Simulation summary

exit-channel complex of the gas-phase PtCl₂(CO)₂ + AlH₃ → PtHCl(CO)₂ + AlH₂Cl ligand exchange, spin multiplicity 1 | PW6B95-D3(BJ)//ωB97X-D3(BJ) (remark: not checked against measurements) | ΔH(298 K) relative to separated reactants: -175.6 kJ mol⁻¹
bare tungsten(110), MoCl5 adsorbed on a full inhibitor layer of 1,3-diisopropylimidazol-2-ylidene (bound by IiPr → C9H15N2* + ½ H2; 1.3 per nm²), 1.48 nm² slab cell, gas phase at 10 Pa | transition-state theory on r2SCAN+rVV10 (remark: not checked against measurements; the inhibitors move aside, over an unknown barrier; with estimated vibrations) | base-10 logarithm of the equilibrium fractional coverage of the intact adsorbate at 400 °C, without reactions: 0.0
the gas-phase dissociation HfCp(OH)3⁻ → HfCp(OH)2⁻ + OH | ωB97M-V//ωB97X-D3(BJ) (remark: not checked against measurements; the ion is at best metastable) | E_diss at 0 K: 4.51 eV
wurtzite CoO(0001) with 5.7 bridging OH per nm² (a model of cobalt's native oxide), reaction O-H* + hexyne → O-(hexyne·H)* (hexyne = 3-hexyne), 1.40 nm² cell | rev-vdW-DF2//r2SCAN+rVV10 (remark: not checked against measurements; this method nearly closes the oxide's gap) | ΔE, separated reactants → adsorbed products, annealed surface: -1.84 eV